First-principles data

When Sc2Zn3 intermetallic (space group No. 139) is calculated with r2SCAN meta-GGA, the density is 5.41 g/cc, the energy relative to competing phases is 102 meV per atom, the cohesion energy is 2.80 eV per atom and the electronic density of states at the Fermi level N(E_F) is 0.39 per eV per atom.
When the tantalum gallium silicide Ta3GaSi (space group No. 65) is calculated with r2SCAN meta-GGA, the density is 13.30 g/cc, the energy relative to competing phases is 22 meV per atom, the cohesion energy is 6.80 eV per atom and the electronic density of states at the Fermi level N(E_F) is 0.29 per eV per atom.
When Ca5Ge3F (space group No. 140) is calculated with r2SCAN meta-GGA, the density is 3.36 g/cc, the energy relative to competing phases is -5 meV per atom, the cohesion energy is 3.87 eV per atom and the electronic density of states at the Fermi level N(E_F) is 0.41 per eV per atom.
We ran r2SCAN meta-GGA on the calcium mercury zinc sulfide Ca2HgZnS4 (space group No. 121) and found that its density is 3.72 g/cc, its energy relative to competing phases is 216 meV per atom and its cohesion energy is 3.55 eV per atom.
We ran r2SCAN meta-GGA on the potassium palladium fluoride KPd4F12 (space group No. 204) and found that its density is 4.60 g/cc, its energy relative to competing phases is 49 meV per atom, its cohesion energy is 3.28 eV per atom and its electronic density of states at the Fermi level N(E_F) is 0.23 per eV per atom.
We ran r2SCAN meta-GGA on Ti2GaC MAX phase (space group No. 194) and found that its density is 5.41 g/cc, its energy relative to competing phases is -18 meV per atom, its cohesion energy is 5.81 eV per atom and its electronic density of states at the Fermi level N(E_F) is 0.31 per eV per atom.
We ran r2SCAN meta-GGA on CaPb6Sn2 intermetallic (space group No. 71) and found that its density is 9.31 g/cc, its energy relative to competing phases is 112 meV per atom, its cohesion energy is 2.91 eV per atom and its electronic density of states at the Fermi level N(E_F) is 0.51 per eV per atom.
We ran r2SCAN meta-GGA on the thulium tantalum germanide TmTaGe (space group No. 129) and found that its density is 11.48 g/cc, its energy relative to competing phases is -7 meV per atom and its electronic density of states at the Fermi level N(E_F) is 0.35 per eV per atom.
When TiWZn (space group P4/nmm) is calculated with r2SCAN meta-GGA, the density is 10.49 g/cc, the energy relative to competing phases is 135 meV per atom, the cohesion energy is 4.77 eV per atom and the electronic density of states at the Fermi level N(E_F) is 0.68 per eV per atom.
When TaNb2Au intermetallic (space group No. 65) is calculated with r2SCAN meta-GGA, the density is 13.21 g/cc, the energy relative to competing phases is 17 meV per atom, the cohesion energy is 6.18 eV per atom and the electronic density of states at the Fermi level N(E_F) is 0.66 per eV per atom.
We ran r2SCAN meta-GGA on the zirconium tantalum carbide ZrTa2C (space group No. 129) and found that its density is 12.14 g/cc, its cohesion energy is 7.76 eV per atom and its electronic density of states at the Fermi level N(E_F) is 0.645 per eV per atom.
We ran r²SCAN+U on the gadolinium iron oxide Gd3FeO6 (space group No. 36) and found that its density is 7.45 g/cc and its energy relative to competing phases is 9 meV per atom.